Computed values

r²SCAN gives an O atom (bonded to 2 In and 2 Zn at 1.97 to 2.27 Å) in amorphous oxide of In and Zn in the atomic ratio 1:2 (defect-free, melt-quenched sample 5) (remark: such values missed their lab check; a learned potential made the glass) a C_Q (e²qQ/h) of ¹⁷O of 3.24 MHz and an asymmetry η_Q of the quadrupole coupling tensor of 0.47.

rev-vdW-DF2 predicts that chlorine interstitial in the subsurface region of Rh(111) (1.8 Cl/nm², most stable site at a depth of 2.15–4.3 Å) (remark: metastable, as a structure with a displaced host atom lies over 1 eV lower) has a ν_min(Cl) (lowest of 3 modes, fixed host) of 376 cm⁻¹, a Cl vibrational frequency (second highest of three modes, frozen lattice) of 379 cm⁻¹ and a highest of the three Cl normal-mode frequencies in a rigid host of 423 cm⁻¹.

collision-limit rate theory on PW6B95-D3(BJ)//ωB97X-D3(BJ) predicts that the ligand-exchange pathway from TaH3Br2 + AlH3 to TaH4Br + AlH2Br in the gas phase (remark: not checked against measurements; no saddle was found, and the real rate may be far lower; the pair may be trapped as a complex) has a base-10 logarithm of an upper limit to the limiting high-pressure rate constant k_∞ in cm³ molecule⁻¹ s⁻¹ at 100 °C of -15.0, a base-10 logarithm of an upper limit to the limiting high-pressure rate constant k_∞ in cm³ molecule⁻¹ s⁻¹ at 200 °C of -13.6, a base-10 logarithm of an upper limit to the limiting high-pressure rate constant k_∞ in cm³ molecule⁻¹ s⁻¹ at 300 °C of -12.6 and a base-10 logarithm of an upper limit to the limiting high-pressure rate constant k_∞ in cm³ molecule⁻¹ s⁻¹ at 400 °C of -11.9.

rev-vdW-DF2 gives the ALD surface step CH3OH* + F* → CH3O* + HF* on Ru(0001) with 11.8 nm⁻² of preadsorbed F (simulation cell of 1.02 nm² in the surface plane) (remark: this method missed its lab check on clean surfaces' barriers; an adsorbed state may be short-lived; only an estimate, as no saddle converged) a reverse activation barrier from the separately adsorbed products of 1.25 eV.

r2SCAN+rVV10 gives HfO2 (polar orthorhombic, Pca2_1) co-doped with Al on 3.12% and Sc on 3.12% of cation sites, with charge-compensating vacancies on 1.56% of the O sublattice (zero pressure, one Hf30AlScO63 SQS) a crystal density of 10.129 g/cm³ and an effective polar phonon frequency of 312 cm⁻¹.

r²SCAN predicts that Ge on Si's site near the interface of pseudomorphic Si0.5Ge0.5 on Si(001) (7.5 Å into the Si from interface 1, at a site bonded to 4 Si, Fermi level at the VBM of Si0.5Ge0.5, against Ge and Si) (remark: one site in one model; not checked against measurements) has a ΔE_f, charge state 0 of 0.03 eV.

ωB97M-V/SMD//B3LYP-D4 predicts that HF–H3PO4 mixed-etchant cleavage of the Si-O bond of Si(OH)2F-OH in aqueous solution (associative route in 1 M pre-associated etchant with 3 extra explicit solvent waters) (remark: this method missed its lab check; the change with temperature is unreliable) has a Gibbs free energy of activation ΔG‡ at 80 °C for the greatest climb from the reactants or any previously reached minimum of 55.8 kJ/mol, a log10 of the Eyring rate constant per bond (s⁻¹) at 80 °C and 1 M preassociated etchant of 4.6, a Gibbs free energy of activation ΔG‡ at 160 °C for the greatest climb from the reactants or any previously reached minimum of 73.2 kJ/mol and a log10 of the Eyring rate constant per bond (s⁻¹) at 160 °C and 1 M preassociated etchant of 4.1.

LDA on r2SCAN+rVV10 geometries predicts that an orthorhombic (Pca2_1) Hf0.5Zr0.5O2(001) ferroelectric capacitor with Mo(110) electrodes at zero bias (8 cation planes thick, ordered alloy, bcc Mo strained to fit the film, abrupt single-domain model, polarization counted from cubic fluorite, with Hf in place of all the outermost cations at its top interface, polarized toward the top interface) (remark: the same calculation in HSE06 missed its lab check) has an electron Schottky barrier height with polarization pointing away from the interface of 1.27 eV, an n-type SBH (polarization into the interface) of 1.24 eV, a Φ_p (P pointing away from the interface) of 2.71 eV and a hole barrier height for polarization directed toward the interface of 2.74 eV.